DFT results

H_i in a-In2O3, sample #3 (180 atoms), Fermi level at the CBM, relative to ½H2 by HSE06 (relaxed in HSE06) (remark: a learned potential made the glass; the activation energy is too high, to judge by measurements) => lowest formation energy plus long-range migration barrier (charge +1) -0.30 eV
a-In-Zn-O (In:Zn = 2:1) containing an H_i defect, mean over samples, E_F = E_CBM, vs. ½H2 by HSE06 (relaxed in HSE06) (remark: a learned potential made the glass; the activation energy is too high, to judge by measurements) => lowest formation energy plus long-range migration barrier (charge +1) -0.15 eV
oxygen vacancy (V_O) in amorphous indium gallium zinc oxide with In:Ga:Zn = 2:3:1, sample #4 (174 atoms), Fermi level at the CBM, relative to ½O2 by HISS (remark: a learned potential made the glass; not checked against measurements; the highest saddle's energy is only estimated; corrected for the glass's own relaxation) => lowest formation energy plus long-range migration barrier (charge +2) 4.50 eV
an O vacancy in amorphous In-Ga-Zn oxide (In:Ga:Zn = 3:1:2), 168-atom sample no. 2, Fermi level at the conduction band minimum, against ½O2 by DD-PBE0 (remark: a learned potential made the glass; not checked against measurements) => lowest formation energy plus long-range migration barrier (charge +2) 3.59 eV
interstitial H in amorphous In-Ga-Zn oxide (In:Ga:Zn = 2:2:1), 168-atom sample no. 3, Fermi level at the conduction band minimum, against ½H2 by r²SCAN (remark: a learned potential made the glass; the activation energy is too high, to judge by measurements) => lowest formation energy plus long-range migration barrier (charge +1) 0.12 eV
oxygen vacancy (V_O) in amorphous indium gallium zinc oxide with In:Ga:Zn = 1:3:2, sample #8 (168 atoms), Fermi level at the CBM, relative to ½O2 by HSE (remark: a learned potential made the glass; not checked against measurements) => lowest formation energy plus long-range migration barrier (charge +2) 4.37 eV
oxygen vacancy in amorphous indium–zinc oxide (In:Zn atomic ratio 1:3), mean over samples, E_F = E_CBM, vs. ½O2 by DD-PBE0 (remark: a learned potential made the glass; not checked against measurements) => lowest formation energy plus long-range migration barrier (charge +2) 3.70 eV
oxygen vacancy in amorphous Ga2O3, sample #1 (180 atoms), Fermi level at the CBM, relative to ½O2 by HSE (remark: a learned potential made the glass; not checked against measurements; the highest saddle's energy is only estimated) => lowest formation energy plus long-range migration barrier (charge +2) 5.66 eV
an O vacancy in amorphous Ga-Zn oxide (Ga:Zn = 1:2), 156-atom sample no. 5, Fermi level at the conduction band minimum, against ½O2 by r²SCAN (remark: a learned potential made the glass; not checked against measurements) => lowest formation energy plus long-range migration barrier (charge +2) 4.42 eV
interstitial H in amorphous In-Ga-Zn oxide (In:Ga:Zn = 1:2:1), 171-atom sample no. 2, Fermi level at the conduction band minimum, against ½H2 by DD-PBE0 (remark: a learned potential made the glass; the activation energy is too high, to judge by measurements) => lowest formation energy plus long-range migration barrier (charge +1) 0.68 eV
oxygen vacancy in amorphous indium–zinc oxide (In:Zn atomic ratio 1:2), sample #4 (156 atoms), Fermi level at the CBM, relative to ½O2 by HISS (remark: a learned potential made the glass; not checked against measurements) => lowest formation energy plus long-range migration barrier (charge +2) 3.39 eV
an O vacancy in amorphous In-Ga-Zn oxide (In:Ga:Zn = 3:2:1), 174-atom sample no. 2, Fermi level at the conduction band minimum, against ½O2 by HSE (remark: a learned potential made the glass; not checked against measurements; the highest saddle's energy is only estimated; corrected for the glass's own relaxation) => lowest formation energy plus long-range migration barrier (charge +2) 3.04 eV
oxygen vacancy in amorphous indium–zinc oxide (In:Zn atomic ratio 1:5), sample #4 (150 atoms), Fermi level at the CBM, relative to ½O2 by HSE (remark: a learned potential made the glass; not checked against measurements; the highest saddle's energy is only estimated) => lowest formation energy plus long-range migration barrier (charge +2) 2.93 eV
an O vacancy in amorphous In-Ga-Zn oxide (In:Ga:Zn = 10:1:1), 177-atom sample no. 7, Fermi level at the conduction band minimum, against ½O2 by HISS (remark: a learned potential made the glass; not checked against measurements; the highest saddle's energy is only estimated; corrected for the glass's own relaxation) => lowest formation energy plus long-range migration barrier (charge +2) 3.28 eV
H_i in a-In-Ga-Zn-O (In:Ga:Zn = 1:4:1), sample #2 (174 atoms), Fermi level at the CBM, relative to ½H2 by r²SCAN (remark: a learned potential made the glass; the activation energy is too high, to judge by measurements) => lowest formation energy plus long-range migration barrier (charge +1) 0.67 eV
interstitial H in amorphous In-Ga-Zn oxide (In:Ga:Zn = 4:2:3), mean over samples, Fermi level at the conduction band minimum, against ½H2 by HSE06 (relaxed in HSE06) (remark: a learned potential made the glass; the activation energy is too high, to judge by measurements) => lowest formation energy plus long-range migration barrier (charge +1) 0.21 eV